Calculated properties

Calculations on the splitting of surface-bound O₃ into surface-bound O₂ and O on the ruthenium (0001) surface already carrying 1.9 cyclopentadienyl ligands per square nanometer (cell cross-section 1.59 nm^2) with optB88-vdW//rev-vdW-DF2 (remark: the same calculation in rev-vdW-DF2 missed its lab check on clean surfaces' barriers; no saddle, as the path falls straight to the products; a reactant or product has no intact minimum) yield a highest energy on the proposed pathway, relative to the vapour-phase reactant of -3.89 eV.